Task: estimate the rev-vdW-DF2 result for CHCCH on Si-precovered (16.1 nm⁻²), Si-terminated CoSi2(111) (periodic surface cell of 1.12 square nanometres).
Answer: adsorbate net charge from Bader charge analysis -1.28 e, adsorption-induced work function change -0.31 eV and highest unscaled harmonic adsorbate frequency ω_max 3048 cm^-1